DFT results

* CaAg2Ga (space group Pnma, no. 62), (100) surface, thickness t = 3.9 Å: MS-B86bl electron work function 2.62 eV
* In3P2As (space group C2), (100) surface, 6.3 Å film: PBEsol CBM depth below vacuum 4.57 eV
* TaPt3S4Se4 (space group P3m1, no. 156), Te dopant on a S site (site 4 of 4), substitution level 1/12: r²SCAN (remark: doubtful: it includes the strain energy of another functional's geometry) substitutional energy 1.06 eV
* Ti3PtC2 (space group P6_3/mmc, no. 194), B dopant on a C site, substitution level 1/16: TM (remark: doubtful: it includes the strain energy of another functional's geometry) substitutional energy 1.28 eV